Computed values

hafnium titanate (space group C2/m), under biaxial strain of +4.5% in the (001) plane, other dimensions fixed by r2SCAN → conduction-band effective mass 2.96 m_0
Rb2O6BrCl (space group Cm), on the lattice of Cs2O6BrCl by PBEsol → conduction-band effective mass 1.00 m_0
γ-silver sulfide iodide by LDA → conduction-band effective mass 0.22 m_0
ZnPb₂SSe₂ (space group I4̄m2) by PBEsol → conduction-band effective mass 0.53 m_0
Cu₃KO₂ (space group R3̄m), at a pressure of 2.5 GPa by PBEsol (remark: doubtful) → conduction-band effective mass 1.38 m_0
MoSeTe, 2D sheet, uniaxial ΔL/L0 = -0.75% along the in-plane direction orthogonal to a shortest lattice vector by rSCAN → conduction-band effective mass 0.58 m_0
K₄Cl₃Br (space group Pmmm), -1.2% biaxial strain parallel to (010) by LAK → conduction-band effective mass 0.38 m_0
Sr2HfZrO6 (space group I4/m) by PBEsol → conduction-band effective mass 0.66 m_0